Simulation summary

[r2SCAN+SOC] Y2CuTe (Cmcm), (110) surface, 7.9 Å film: electronic density of states near the Fermi level (within about 0.2 eV) = 0.974 states/eV per atom
[HSE06] HfAu4Ga (Cmmm, no. 65), (100) surface, film 4.9 angstroms in thickness: electronic density of states near the Fermi level (within about 0.2 eV) = 0.538 states/eV per atom